Simulation summary

Formula	Space group	Theory	r2SCAN molecular adsorption energy of NH3 [eV]
ZrMoMn (103)	Imma, orthorhombic	r²SCAN	-1.17
BaCaBi3 (110)	Pnna, orthorhombic	r²SCAN	-0.86